First-principles data

We ran r2SCAN+rVV10 on Bi3AlS6 in P21/m (temperature: 300) and found that its c-axis phonon thermal conductivity κ_ph at room temperature (Boltzmann transport equation, r²SCAN meta-GGA) is 0.92 W/mK.